Task: estimate the r2SCAN+U result for Cr3Li2SbO8 [P4332].
Answer: enthalpy of formation -2.25 eV/atom